First-principles data

According to DFT-HSE06, Ba$_{3}$Be$_{4}$Si$_{4}$B$_{4}$O$_{21}$ (Pc) has a theoretical least direct gap of 8.03 eV. According to DFT-HSE06, CsAcSiO$_{4}$ (P2$_{1}$2$_{1}$2$_{1}$) has a theoretical least direct gap of 6.44 eV and a theoretical band gap with spin-orbit coupling of 6.41 eV. According to DFT-HSE06, Ge$_{2}$TeI$_{2}$ (R$\bar{3}$m) has a theoretical least direct gap of 1.71 eV. According to DFT-HSE06, TlScS$_{2}$ (P6$_{3}$/mmc) has a theoretical least direct gap of 2.64 eV. At the DFT-r2SCAN level, MgHf2RhPd2Sb3 (P3m1) shows a theoretical least direct gap of 0.63 eV. At the DFT-HSE06 level, LuCuZnAs$_{2}$ (P3m1) shows a theoretical least direct gap of 1.29 eV. At the r2SCAN0 level, NaHoF$_{4}$ (sodium holmium tetrafluoride) (P4/nbm) (remark: 4f levels left out) shows a theoretical least direct gap of 10.56 eV. At the DFT-HSE06 level, Be$_{2}$BPN$_{4}$ (I$\bar{4}$) shows a theoretical least direct gap of 5.11 eV, a density of 3.36 g/cm³ and an energy above competing phases of 25 meV/atom. At the r2SCANh level, Rh2O3(II)-type diindium trioxide shows a theoretical least direct gap of 2.44 eV, a theoretical band gap with spin-orbit coupling of 2.44 eV, a density of 7.55 g/cm³ and an energy above competing phases of 40 meV/atom. In experiments on In2O3 (Ia-3), the band gap is 2.61 eV and the band gap is 2.72 eV (single crystal, indirect, optical absorption). In experiments on In2O3 (bcc, Ia-3), the density is 7.18 g/cm³. At the DFT-HSE06 level, Al1 N5 P2 Zn1 (Cm) shows a theoretical least direct gap of 4.04 eV. According to DFT-HSE06, CdIn2S4 (Fd-3m) has a theoretical least direct gap of 2.36 eV, a density of 4.81 g/cm³ and an energy above competing phases of -28 meV/atom. In experiments on CdIn2S4 (Fd-3m), the smallest direct gap is 2.62 eV (spinel, 300 K, allowed transition, optical) and the density is 4.93 g/cm³ (spinel). According to DFT-HSE06, Tm3YO6 (Ia-3) (remark: 4f levels left out) has a theoretical least direct gap of 5.73 eV and a theoretical band gap with spin-orbit coupling of 5.69 eV. At the DFT-HSE06 level, Sn$_{3}$Te$_{2}$Se (Cm) shows a theoretical least direct gap of 0.20 eV. According to DFT-HSE06, Cs2HfTaON3 (Pbca) has a theoretical least direct gap of 3.44 eV. At the DFT-HSE06 level, AlSi8As (R3m) shows a theoretical least direct gap of 1.22 eV and a theoretical band gap with spin-orbit coupling of 0.49 eV. At the DFT-r2SCAN level, Ca$_{4}$Al$_{5}$O$_{10}$(AsO$_{4}$) (Cm) shows a theoretical least direct gap of 4.43 eV. According to DFT-HSE06, KYMg$_{4}$Se$_{6}$ (P$\bar{3}$m1) has a theoretical least direct gap of 3.22 eV. At the DFT-HSE06 level, TaSbO5 (Cc) shows a theoretical least direct gap of 4.19 eV, a density of 7.72 g/cm³ and an energy above competing phases of -12 meV/atom. At the DFT-HSE06 level, CsBaVO4 (Pnma) shows a theoretical least direct gap of 5.65 eV and a theoretical band gap with spin-orbit coupling of 5.65 eV. According to DFT-HSE06, Ba3NiO4 (I4/mmm) has a theoretical least direct gap of 3.66 eV and a theoretical band gap with spin-orbit coupling of 3.49 eV. According to DFT-r2SCAN, CdRh2Se4 (Fd-3m) has a theoretical least direct gap of 0.80 eV. At the DFT-HSE06 level, SiB4O8 (I-42m) shows a theoretical least direct gap of 7.35 eV. At the DFT-HSE06 level, OsBeSi (I4mm) shows a theoretical least direct gap of 2.37 eV. At the DFT-HSE06 level, Ca4SbBr5 (I41/amd) shows a theoretical least direct gap of 2.75 eV. At the DFT-HSE06 level, RhPS (Pca2$_{1}$) shows a theoretical least direct gap of 2.55 eV and a theoretical band gap with spin-orbit coupling of 2.20 eV. At the DFT-HSE06 level, Cs$_{4}$ZnSnBi$_{2}$Te$_{2}$ (C2/m) shows a theoretical least direct gap of 1.32 eV, a theoretical band gap with spin-orbit coupling of 0.88 eV, a density of 4.89 g/cm³ and an energy above competing phases of 9 meV/atom. According to DFT-HSE06, TlIn3Te3 (Pnnm) has a theoretical least direct gap of 0.85 eV and a theoretical band gap with spin-orbit coupling of 0.73 eV. According to DFT-HSE06, Mg2GeSiAs4 (I-4) has a theoretical least direct gap of 1.87 eV. According to DFT-HSE06, LaOS (Cmce) has a theoretical least direct gap of 3.07 eV. At the DFT-HSE06 level, InAl$_{2}$BiSb$_{2}$ (P3m1) shows a theoretical least direct gap of 0.78 eV. According to DFT-HSE06, NaMo$_{3}$Tc$_{3}$Te$_{3}$Se$_{5}$ (R3) has a theoretical least direct gap of 1.61 eV. According to DFT-HSE06, InI$_{3}$ (indium triiodide) (P2$_{1}$/c) has a theoretical least direct gap of 3.22 eV.